First-principles data

| Compound | Space group | System | Theory | Remark | Result |
|---|---|---|---|---|---|
| amorphous In-Ga-O with In:Ga = 1:1 | - | In atom (bonded to 6 O at 2.07 to 2.51 Å), defect-free, quenched sample 2 | r²SCAN with semicore states | such values missed their lab check, which had only other elements; a learned potential made the glass | quadrupole coupling C_Q of ¹¹⁵In 266 MHz |
| the gas-phase dissociative electron attachment e⁻ + V(OH)3 → V(OH)2⁻ + OH | - | - | PBE0-D3(BJ)//ωB97X-D3(BJ) | not checked against measurements; a ground state's spin is unsure | thermochemical threshold energy at 0 K 3.71 eV |
| In-Ga-Zn oxide (amorphous, 1:3:2 metal atomic ratio) | - | metal with a share of the trapped electrons at an O vacancy (charge 0) | LAK on r²SCAN geometries | such values missed their lab check; a learned potential made the glass | size of the quadrupole coupling C_Q of ⁷¹Ga (highest of 23 sites where that is Ga) 29.7 MHz; scatter (1σ) of the size of the quadrupole coupling C_Q of ⁷¹Ga (over 23 sites where that is Ga) 6.6 MHz |
| HCOOH* → CHOH* + O* on Mo(110) precovered with 7.1 F/nm² | - | 1.12 nm² cell | r²SCAN+rVV10//rev-vdW-DF2 | the same calculation in rev-vdW-DF2 missed its lab check on clean surfaces' barriers; the layer rearranges into a higher form than its reference, and a lower one may exist; the barrier may be too high, as the path starts above the reactants' lowest state | activation barrier from the adsorbed reactant 0.64 eV; reverse activation barrier from the separately adsorbed products 1.40 eV |
| anatase titanium dioxide | - | Y(Ti) center, in the growth that favours it most, with chemical potentials relative to the elements of -8.46 eV for Y and -7.8 eV for Ti | r²SCAN with HSE06 band edges | not checked against measurements | formation energy with Fermi level at valence band top (charge -1) 3.90 eV; formation energy with Fermi level in mid gap 2.08 eV |
| the gas-phase dissociation IrO2H → IrO2 + H | - | - | r²SCAN-D4//ωB97X-D3(BJ) | not checked against measurements | bond dissociation energy at 0 K 3.68 eV |
| a-Si3N4 with 4.3 NH2/nm² and 4.3 NH/nm² | - | reaction N-H* + Hf(OtBu)4 → N-Hf(OtBu)3* + tBuOH (Hf(OtBu)4 = tetrakis(tert-butoxo)hafnium) at a full inhibitor layer of acetic acid (bound by AcOH + NH2* → C2H3O2* + NH3; 4.3 per nm²), 1.16 nm² cell, gas at 10 Pa | transition-state theory on optB88-vdW//r²SCAN+rVV10 | not checked against measurements; crowded by its periodic images; from a constrained structure, not a true saddle; its edge-sharing tetrahedra may be unusually reactive; one patch of a glass that a learned potential made; the slab has a lower form; with estimated vibrations | Arrhenius activation energy of the reaction from the adsorbed state (250 °C) 2.50 eV; log10 of the rate constant of the reaction from the adsorbed state in s⁻¹ (250 °C) -14.1 |
| H-covered Si(001)-2×1, strained by +3.0% in its plane | - | reaction C (second layer) + Si (top layer) → C (top layer) + Si (second layer) (direct exchange between the top two layers; the two bonded atoms swap places directly, with no adatom or vacancy to help), 2.51 nm² cell | HSE06-D3(BJ)//r²SCAN+rVV10 | not checked against measurements; a spin crossing wasn't calculated; a structure isn't fully relaxed; its electronic state is in doubt | activation barrier 2.64 eV; reverse barrier 3.36 eV |
| Al7BN8 | No. 8 | Mg(B) center, an ordered alloy | DD-RSH-CAM | this method missed its lab check on levels | zero phonon line (electron capture at charge 0) 4.95 eV; relaxation energy (electron capture at charge 0) 0.93 eV; mean phonon energy (electron capture at charge 0) 76 meV; lower bound on the Huang Rhys factor (electron capture at charge 0) 12.3; classical barrier to nonradiative capture (electron capture at charge 0) 4.35 eV; emission peak if radiative (electron capture at charge 0) 4.02 eV |
| gas-phase reaction HfCp2Cl2 + Si(OH)2(OSiH3)2 → Hf(OSi(OH)(OSiH3)2)CpCl2 + CpH | - | second reactant: a molecular model of a geminal silanol; surface modeled: silica | PW6B95-D3(BJ)//ωB97X-D3(BJ) | not checked against measurements | reaction enthalpy at 298 K -16.7 kJ/mol |
| Li/P co-substituted wurtzite AlN with cation-site fractions of 4.17% Li and 4.17% P | - | stress-free, one quasi-random Al44Li2P2N48 cell, single domain | HSE06 | the same calculation in r2SCAN+rVV10 missed its lab check | piezoelectric constant d33 5.6 pm/V; piezoelectric constant d31 -2.3 pm/V; piezoelectric constant d15 -2.6 pm/V; piezoelectric constant d33,f of a clamped film (along c) 4.27 pm/V |
| rutile GeO2 | P42/mnm | B on O's site, with the pure elements as reservoirs | rev-vdW-DF2 with HSE06 band edges | an unsure finite-size correction; not checked against measurements | formation energy with Fermi level in mid gap 3.13 eV; most stable charge with Fermi level in mid gap 4 e |
| polar Pca2₁ phase of ZrO2 with 6.25 cat.% Ti | - | (111) film at +2% biaxial strain, one quasi-random Zr30Ti2O64 cell, uniform polarization reversal with the polar and spacer layers swapping roles | r2SCAN | not checked against measurements | switching barrier 17.0 meV per formula unit; energy of the reversed state relative to the start, with the dopants left in place 0.0 meV per formula unit; spontaneous polarization (half the charge switched along c) 39.2 μC/cm² |
| amorphous In-Ga-Zn oxide (In:Ga:Zn = 1:1:4) | - | Zn atom (bonded to 3 O at 1.87 to 2.00 Å), defect-free, quenched sample 1 | LAK on r²SCAN geometries | such values missed their lab check; a learned potential made the glass | quadrupole coupling C_Q of ⁶⁷Zn 47.5 MHz |
| 2H-aluminum nitride | - | Zn(i) center, charge +2, no free-carrier scattering, 1e20 defects/cm³, 300 K, relaxation-time approximation | PBEsol (partly with r²SCAN force constants) + T-matrix and Boltzmann transport | the same calculation in r2SCAN missed its lab check on dopants that give free carriers; the defect's scattering is probably a little low | phonon frequency (below which 50% of the heat is carried) 4.7 THz; phonon mean free path (below which 50% of the heat is carried) 110 nm |
| Ta(CH3)3Cl2* + AlI2* → Ta(CH3)3Cl* + AlClI2* step on the (110) surface of Al3Ta with Al termination | - | - | harmonic transition-state theory on rev-vdW-DF2 | this method missed its lab check on barriers; an adsorbed state has a lower form, perhaps behind a barrier; only an estimate, as no saddle converged | log10 of the forward rate constant in s⁻¹ (200 °C, per site at unit coverages) 10.0; log10 of the forward rate constant in s⁻¹ (300 °C, per site at unit coverages) 10.5; log10 of the forward rate constant in s⁻¹ (400 °C, per site at unit coverages) 10.9 |
| CoSi | P213 | free-standing 1.75 nm thick (100) film, 32 atomic layers, both faces Co/Si-terminated and cut 0.87 Å above the next Co/Si layer | RPBE on rescaled r²SCAN geometries | not checked against measurements | excess energy over the bulk crystal (0 K) 0.136 eV/atom; excess energy per nominal surface area (0 K) 1.76 J/m² |
| gas-phase dissociative ionization e⁻ + SiH(OEt) → Si(OEt)⁺ + H + 2 e⁻ | - | - | CCSD(T)//ωB97X-D3(BJ) | not checked against measurements | thermochemical threshold energy at 0 K 9.27 eV |
| SiO2 on Si0.75Ge0.25(001) biaxially strained to the Si lattice constant | - | O atom (bonded to 2 Si at 1.63 to 1.64 Å with an angle of 146°; 2.6 Å from the defect's centre; 4.5 Å into the amorphous SiO2 from the interface) at an O vacancy (charge 0; 3.0 Å into the amorphous SiO2 from the interface) in a stack | HSE06 | one small model of the interface; the alloy is an ordered stand-in | intrinsic-atomic-orbital (IAO) charge of O (ground state) -0.92 e |
| cation-anion co-doped bulk Al0.67Sc0.33N in the graphite-like hexagonal phase (sheets held planar, Ti replacing 4.17% of cations and C replacing 4.17% of anions) | - | stress-free, one quasi-random Al30Sc16Ti2C2N46 cell | HSE06 on r²SCAN+rVV10 geometries | not checked against measurements | energy relative to the wurtzite phase 67.5 meV per formula unit |
| surface reaction RuCl2(CO)3(ads) + BH2(ads) → RuCl(CO)3(ads) + BH2Cl(ads) on Ru(0001) | - | - | harmonic transition-state theory on rev-vdW-DF2 | this method missed its lab check on barriers; only an estimate, as no saddle converged | log10 of the forward rate constant in s⁻¹ (200 °C, per site at unit coverages) 7.0; log10 of the forward rate constant in s⁻¹ (300 °C, per site at unit coverages) 7.9; log10 of the forward rate constant in s⁻¹ (400 °C, per site at unit coverages) 8.5; log10 of the backward rate constant in s⁻¹ (300 °C, per site at unit coverages) 5.8 |
| pseudomorphic Re overlayer on Mo(100) | - | - | RPBE | the same calculation in r2SCAN+rVV10 missed its lab check on wetting | energy per atom to add monolayer 1 from the unstrained bulk metal (negative if it wets) 0.10 eV; energy per atom to add monolayer 2 from the unstrained bulk metal 0.22 eV; energy per atom to add monolayer 3 from the unstrained bulk metal 0.30 eV; change in surface energy from the first monolayer, against the bulk metal 0.16 J/m²; binding energy per atom of the first monolayer against free atoms (positive if bound) 6.95 eV; energy per atom to bury the first monolayer under the substrate's top layer -0.11 eV |
| α-quartz SiO2 | P3221 | C on Si's site next to interstitial K, charge 0, C1 symmetry, local vibrational mode: the 2nd highest of 3, in a phonon gap | RPBE at r²SCAN's lattice | its lab check passed, but had no case like this | harmonic wavenumber 991 cm-1 |
| gaseous GaMe2(CH2tBu) | - | name: dimethyl(neopentyl)gallium | ωB97M-V//ωB97X-D3(BJ) | not checked against measurements | adiabatic ionization energy 8.03 eV |